First-principles data

reaction Mo((CH3)3CN)2(N(CH3)2)2(NH3)* → Mo((CH3)3CN)2(N(CH3)2)2(NH2)* + H* on Mo/N-terminated β-Mo2N(001)
functional: r2SCAN+rVV10//rev-vdW-DF2
remark: this method puts whole depositions too far uphill; the program warned about an electronic state
reaction energy (each species adsorbed separately): 0.06 eV

rutile titanium(IV) oxide (P4$_{2}$/mnm), point defect $\mathrm{Ir_{Ti}}$, charge +1, spin 1, about D2h symmetry, nucleus: O with 3 Ti at 1.94 to 1.98 Å, 3.56 Å from the atom with the most spin, mean of 4 alike
functional: r2SCAN on HSE06 geometries
quadrupole coupling eQVzz/h of ¹⁷O: 1.43 MHz
net spin on the atom (in its Voronoi cell): 0.008 electrons